Formula & Space group & System & Method & Remark & Lowest stable defect charge state [e] \\
\hline
ordered In0.25Al0.75P & #215 & Sn_P defect, an ordered alloy & HSE06 & not checked against measurements & -1 \\
ordered In0.125Al0.875N & #8 & Pt_Al defect, an ordered alloy, on the 2a site with 4 N neighbours at a mean 1.91 Å & DD-RSH-CAM & - & -3 \\